Computed values

Q: What does r2SCAN give for TiNaRb2OF5 in I4mm?
A: The calculated least direct gap is 4.55 eV.

Task: estimate the r2SCAN+rVV10 result for AgLaBaSeS2 in Cmcm.
Answer: gap slope with pressure -3.0 meV/GPa, calculated gap slope with log volume 0.13 eV, calculated least direct gap slope with log volume -0.22 eV and hydrostatic bulk modulus 44.6 GPa

Task: estimate the r2SCAN result for TlH2PO3Se in Cm.
Answer: hole mass (along b) 0.49 m_e, hole mass (at 20° from a) 2.2 m_e and hole mass (at 20° from the normal to the ab plane) 9.2 m_e

Task: estimate the r2SCAN+rVV10 result for CsKPuBr6 in P-31c.
Answer: effective density of valence states at 300 K 2.2e+20 per cm³, distance to the next valence band of its spin 0.00 eV and distance to the valence top of the other spin 0.33 eV

Q: What does r2SCAN give for ZnPdEu2 in Pmc21?
A: The magnetic moment is 3.66 μB/atom.

Task: estimate the r2SCAN result for Au5Cu in C2/m.
Answer: permittivity at 633 nm (ε1) -8.5 and permittivity at 633 nm (ε2) 4.6

Q: What does r2SCAN give for Ti2CO in I41/amd?
A: The states at the Fermi level is 0.38 per eV per atom.

Task: estimate the r2SCAN result for SrInSn in P63/mmc.
Answer: elastic constant (C11) 80.0 GPa, elastic constant (C12) 30.9 GPa, elastic constant (C13) 22.9 GPa, elastic constant (C33) 44.0 GPa and elastic constant (C44) 30.0 GPa

Task: estimate the r2SCAN result for Co2FeB in Pnma.
Answer: elastic constant (C11) 329 GPa, elastic constant (C12) 182 GPa, elastic constant (C13) 159 GPa, elastic constant (C22) 383 GPa, elastic constant (C23) 165 GPa and elastic constant (C33) 379 GPa

Q: What does r2SCAN+rVV10 give for GaInTe3 in Cc?
A: The bulk modulus is 28 GPa.

Task: estimate the r2SCAN result for CdMgGe2P4 in I-4.
Answer: shear modulus 37.0 GPa, Young's modulus 94.9 GPa, Poisson ratio 0.28, density 3.79 g/cm³, hydrostatic bulk modulus 72.6 GPa and universal anisotropy index 0.74

Task: estimate the r2SCAN result for InCuDy in P-62m.
Answer: electrons per atom (filled shells, Dy 5d) 2.2, band centre from the Fermi level (filled shells, Dy 5d) -2.16 eV, electrons per atom (filled shells, Cu 3d) 9.7, band centre from the Fermi level (filled shells, Cu 3d) -3.33 eV, electrons per atom (filled shells, In 5s) 1.2 and band centre from the Fermi level (filled shells, In 5s) -5.92 eV

Task: estimate the r2SCAN+U result for Ni2ZnO4 in P1.
Answer: effective density of valence states at 300 K 8.7e+19 per cm³, distance to the next valence band of its spin 0.02 eV and distance to the valence top of the other spin 0.62 eV

Q: What does r2SCAN+rVV10 give for Y6PtTe5 in C2/m?
A: The mean Bader basin volume (Y) is 16.8 Å³, the mean Bader basin volume (Pt) is 39.9 Å³ and the mean Bader basin volume (Te) is 41.5 Å³.

Q: What does r2SCAN give for Zr2PtAl3 in R-3m?
A: The formation energy is -0.89 eV/atom.

Q: What does r2SCAN+rVV10 give for (H3O)2MgZr2(SO4)6·2H2O in P1?
A: The distance to the next valence band is 0.99 eV.

Q: What does r2SCAN give for L12 AlFe3?
A: The magnetic moment is 1.80 μB/atom.
In experiments on AlFe3 (Fm-3m), the saturation moment per atom is 1.3 μB.

Q: What does r2SCAN+rVV10 shifted to the HSE06 gap give for C4H4N4O8 in P-1?
A: The refractive index at 589 nm (along a) is 1.66, the refractive index at 589 nm (at 24° from b) is 1.70 and the refractive index at 589 nm (at 29° from c) is 1.79.

Q: What does r2SCAN give for Sc7SbS5 in Cmcm?
A: The states at the Fermi level per eV per atom of its element (Sc 3d) is 1.03, the states at the Fermi level per eV per atom of its element (Sb 5s) is 0.009, the states at the Fermi level per eV per atom of its element (Sb 5p) is 0.071 and the states at the Fermi level per eV per atom of its element (S 3p) is 0.060.

Q: What does HSE06 give for K2MgZnP2 in Ibam?
A: The calculated least direct gap is 2.10 eV and the calculated band gap with spin-orbit coupling is 2.04 eV.

Q: What does r2SCAN+rVV10 give for BiAgRbCs in Ama2?
A: The nearest neighbours (Ag–Bi) is 2.77 Å, the nearest neighbours (Rb–Ag) is 3.82 Å and the nearest neighbours (Cs–Rb) is 3.84 Å.

Q: What does r2SCAN give for Cu3Au-type InNi3?
A: The log moment slope with log volume is 1.24 and the hydrostatic bulk modulus is 173 GPa.

Q: What does r2SCAN give for K3Tb2YO6 in C2/m?
A: The formation energy is -3.01 eV/atom.

Q: What does r2SCAN+rVV10 give for C16H18CuN4O12 in P-1?
A: The elastic constant (C45) is -6.2 GPa, the elastic constant (C46) is -0.3 GPa and the elastic constant (C56) is -1.2 GPa.

Q: What does r2SCAN+rVV10 give for In2MgSe4 in P-42m?
A: The formation energy is -0.91 eV/atom.

Task: estimate the r2SCAN result for Er5Ni2Te2 in Cmcm.
Answer: nearest neighbours (Ni–Ni) 2.47 Å, nearest neighbours (Er–Ni) 2.77 Å and nearest neighbours (Er–Te) 3.10 Å

Task: estimate the r2SCAN+rVV10 shifted to the HSE06 gap result for Hg2PBr in Pmma.
Answer: refractive index at 589 nm (along a) 2.61, refractive index at 589 nm (along b) 3.68 and refractive index at 589 nm (along c) 2.90

Q: What does r2SCAN give for In3Zr2Mg in Cmmm?
A: The states at the Fermi level per eV per atom of its element (Zr 4d) is 0.79, the states at the Fermi level per eV per atom of its element (In 5s) is 0.016 and the states at the Fermi level per eV per atom of its element (In 5p) is 0.19.

Q: What does r2SCAN give for ZnAu6AgSr2 in C2/m?
A: The mean interband ε2 from 800 to 2500 nm is 29.

Task: estimate the r2SCAN result for Mo2WNb in F-43m.
Answer: electrons per atom (filled shells, Nb 4d) 4.2, band centre from the Fermi level (filled shells, Nb 4d) -2.48 eV, electrons per atom (filled shells, W 5d) 4.9, band centre from the Fermi level (filled shells, W 5d) -2.49 eV, electrons per atom (filled shells, Mo 4d) 5.2 and band centre from the Fermi level (filled shells, Mo 4d) -2.57 eV

Task: estimate the r2SCAN result for IrY2 in Pnma.
Answer: elastic constant (C11) 106 GPa, elastic constant (C12) 72.6 GPa, elastic constant (C13) 42.7 GPa, elastic constant (C22) 98.8 GPa, elastic constant (C23) 72.7 GPa and elastic constant (C33) 106 GPa

Q: What does r2SCAN+rVV10 give for Np2BiK3Se6 in C2/m?
A: The nearest neighbours (Np–Se) is 2.95 Å, the nearest neighbours (Bi–Se) is 2.96 Å and the nearest neighbours (K–Se) is 3.28 Å.